DFT results

Compound & Symmetry & Theory & Closest U–S contact distance [angstrom] & Closest Na–S contact distance [angstrom] & Closest Ac–S contact distance [angstrom] \\
\hline
NaAc2US6 & R3 & r2SCAN+rVV10 & 2.60 & 2.73 & 2.95 \\